pyrochlore Lu<sub>2</sub>Ru<sub>2</sub>O<sub>7</sub> (100) surface, half a plane of Lu<sub>2</sub>Ru<sub>2</sub> termination above O
functional: r2SCAN meta-GGA
directionally averaged tensile surface stress: -1.3 N/m

NdRe2 (space group P63/mmc), (10-10) surface, ending in Nd2Re over 2 Re
functional: r2SCAN meta-GGA
directionally averaged tensile surface stress: 2.6 N/m

Sc<sub>5</sub>Ge<sub>3</sub> (10-11) surface (space group P6<sub>3</sub>/mcm), half a plane of Sc termination above Ge, Sc, ScGe, Sc, Ge and 2 Sc
functional: r2SCAN meta-GGA
directionally averaged tensile surface stress: 0.9 N/m

LaRhAl<sub>6</sub> (001) surface (space group P4/mmm), half a plane of La termination above Al
functional: r2SCAN meta-GGA
directionally averaged tensile surface stress: 2.3 N/m

MnAl3 (space group I4/mmm), (112) surface, ending in MnAl3 over MnAl3
functional: r2SCAN meta-GGA
directionally averaged tensile surface stress: 3.0 N/m

MnRuAs (space group P-62m), (10-10) surface, ending in Mn over As
functional: r2SCAN meta-GGA
directionally averaged tensile surface stress: 2.7 N/m

NiIr (space group C2/m), (100) surface, ending in NiIr over NiIr
functional: r2SCAN meta-GGA
directionally averaged tensile surface stress: 4.1 N/m

marcasite-type ruthenium ditelluride (010) surface, Te termination above Ru
functional: r2SCAN meta-GGA
directionally averaged tensile surface stress: 0.4 N/m